At the GFN1-xTB (tight binding) level, orthorhombic AlGaInP3 (Imm2) shows a θD from the mean sound velocity of 350.8 K.
As measured, HgTe (F-43m) has a Debye temperature of 141.5 K. According to PBEsol, cubic HgTe (F-43m) has a θD from the mean sound velocity of 137.2 K.